Task: estimate the ωB97M-V/C-PCM//B3LYP-D4 result for H2SO4 attack on a Si(OSiH3)3-OH cluster representing SiO2 with Si–O bond rupture in aqueous medium (microsolvated by 3 additional H2O, c(preassociated etchant) = 1 mol/L, associative path) (remark: this method missed its lab check; the change with temperature is unreliable).
Answer: log10 k (Eyring, per bond, k in s⁻¹, 80 °C, 1 M preassociated etchant) 1.4 and log10 k (Eyring, per bond, k in s⁻¹, 160 °C, 1 M preassociated etchant) 1.5

Task: estimate the LC-ωPBE-D3(BJ)/SMD//B3LYP-D4 result for NH3 attack on a SiF3-OSiH3 cluster representing SiO2 with Si–O bond rupture in aqueous medium (3 additional explicit water molecules, 1 M etchant, associative mechanism) (remark: this method missed its lab check; the change with temperature is unreliable).
Answer: log10 of the reaction rate per bond in 1/s from the Eyring equation at 80 °C with 1 M etchant 1.2

Q: What does ωB97M-V/C-PCM//B3LYP-D4 give for the aqueous cleavage of the Si-N bond of Si(OH)3-NHSi(OH)3 (a cluster model of silicon nitride) by F⁻ (3 further explicit waters, etchant at 1 mol/L, associative path) (remark: this method missed its lab check; the change with temperature is unreliable; ωB97M-V's Si-N barriers are far below those from measured etch rates)?
A: The log10 of the reaction rate per bond in 1/s from the Eyring equation at 80 °C with 1 M etchant is 4.7.

Task: estimate the ωB97M-V/C-PCM//B3LYP-D4 result for the aqueous cleavage of the Si-O bond of SiF2-O in the ring SiF2O(SiH2O)2 (a cluster model of strained SiO2) by HF with H3O⁺ (microsolvated by 3 additional H2O, c(preassociated etchant) = 1 mol/L, associative path) (remark: this method missed its lab check; the change with temperature is unreliable).
Answer: log10 k (Eyring, per bond, k in s⁻¹, 80 °C, 1 M preassociated etchant) -1.2

Task: estimate the LC-ωPBE-D3(BJ)/SMD//B3LYP-D4 result for HF attack on a SiH2(OH)-Ge(SiH3)3 cluster representing SiGe with Si–Ge bond rupture in aqueous medium (3 additional explicit water molecules, 1 M etchant, associative mechanism) (remark: this method missed its lab check; the change with temperature is unreliable; ωB97M-V's barriers for Ge and SiGe are far above those from measured etch rates).
Answer: log10 of the reaction rate per bond in 1/s from the Eyring equation at 80 °C with 1 M etchant 1.7

Q: What does r²SCAN-D4/SMD//B3LYP-D4 give for the aqueous cleavage of the Si-O bond of Si(C2H5)(OH)2-OSiH3 (a cluster model of a low-k film or a silane's monolayer) by H3PO4 (3 additional explicit water molecules, 1 M etchant, associative mechanism) (remark: this method missed its lab check; the change with temperature is unreliable)?
A: The log10 of the reaction rate per bond in 1/s from the Eyring equation at 80 °C with 1 M etchant is -0.1 and the log10 of the reaction rate per bond in 1/s from the Eyring equation at 160 °C with 1 M etchant is 0.4.

Task: estimate the ωB97M-V/C-PCM//B3LYP-D4 result for the silicon nitride wet-etch step in which aqueous H3O⁺ breaks the Si-N bond of the model cluster Si(NH2)F2-NH2 by acid hydrolysis (3 additional explicit water molecules, 1 M etchant, associative mechanism) (remark: this method missed its lab check; the change with temperature is unreliable; another path, with a much lower barrier, may be taken instead; ωB97M-V's Si-N barriers are far below those from measured etch rates).
Answer: log10 of the reaction rate per bond in 1/s from the Eyring equation at 80 °C with 1 M etchant 2.9 and log10 of the reaction rate per bond in 1/s from the Eyring equation at 160 °C with 1 M etchant 4.9

Q: What does PBE0-D3(BJ)/SMD//B3LYP-D4 give for the aqueous cleavage of the Si-O bond of SiF2-O in the ring SiF2O(SiH2O)4 (a cluster model of SiO2) by acid hydrolysis with H3O⁺ (3 further explicit waters, etchant at 1 mol/L, associative path) (remark: this method missed its lab check; the change with temperature is unreliable; probably too high, as the hydronium must stay beside the bond)?
A: The log10 of the reaction rate per bond in 1/s from the Eyring equation at 80 °C with 1 M etchant is -0.3 and the log10 of the reaction rate per bond in 1/s from the Eyring equation at 160 °C with 1 M etchant is 0.1.

Q: What does PBE0-D3(BJ)/SMD//B3LYP-D4 give for NH3-mediated Si–O bond hydrolysis in Si(OH)F2–OSiH3 (SiO2 cluster model) in water (3 additional explicit water molecules, 1 M etchant, associative mechanism) (remark: this method missed its lab check; the change with temperature is unreliable)?
A: The log10 of the reaction rate per bond in 1/s from the Eyring equation at 80 °C with 1 M etchant is 4.5.

Q: What does LC-ωPBE-D3(BJ)/SMD//B3LYP-D4 give for Si-N bond scission by aqueous H3PO4 in Si(NHSiH3)3-NH2 (a model cluster for Si3N4) (3 additional explicit water molecules, 1 M etchant, associative mechanism) (remark: this method missed its lab check; the change with temperature is unreliable; ωB97M-V's Si-N barriers are far below those from measured etch rates)?
A: The log10 of the reaction rate per bond in 1/s from the Eyring equation at 80 °C with 1 M etchant is 8.1 and the log10 of the reaction rate per bond in 1/s from the Eyring equation at 160 °C with 1 M etchant is 7.8.

Task: estimate the PBE0-D3(BJ)/SMD//B3LYP-D4 result for the aqueous reaction between the HF2⁻ anion and Si(OH)3-CH2SiH3 (a cluster analogue of SiC or SiCO) that breaks the Si–C linkage (no further explicit waters, etchant at 1 mol/L, associative path) (remark: this method missed its lab check; the change with temperature is unreliable; B3LYP-D4 and ωB97M-V disagree, so the saddle may be misplaced; with so few waters the separated reactants lie too high, so the etchant seems too reactive).
Answer: log10 of the reaction rate per bond in 1/s from the Eyring equation at 80 °C with 1 M etchant -6.0

Q: What does ωB97M-V/C-PCM//B3LYP-D4 give for Si–N bond cleavage in the silicon nitride cluster model Si(OH)3-NH2 by HF with H3PO4 in aqueous solution (microsolvated by 3 additional H2O, c(preassociated etchant) = 1 mol/L, associative path) (remark: this method missed its lab check; the change with temperature is unreliable; ωB97M-V's Si-N barriers are far below those from measured etch rates)?
A: The log10 k (Eyring, per bond, k in s⁻¹, 80 °C, 1 M preassociated etchant) is 9.9 and the log10 k (Eyring, per bond, k in s⁻¹, 160 °C, 1 M preassociated etchant) is 8.8.